DFT results

Q: What does DFT (LDA) give for orthorhombic Ti₂CN [Pmm2] ((100) in-plane biaxial strain of -1.2%)?
A: The theoretical band gap E_g is 0.0 eV.

Task: estimate the MACE-MPA-0 (machine-learned potential) result for BaAg2O2 [I41/amd] (remark: without LO-TO splitting).
Answer: highest-frequency Γ mode without LO–TO splitting 493 1/cm

Task: estimate the HSE06@PBE result for MgCd2O3 [P3m1] (at 16 GPa).
Answer: theoretical E_g (direct) 1.542 eV

Task: estimate the DFT-PBEsol result for orthorhombic silver gold oxide (AgAuO) [Cmme] (uniaxially strained by +0.8% along [100]).
Answer: longest Au–X distance (X = first-shell neighbor) 1.996 Å and mean lateral strain ε_lat -0.328 %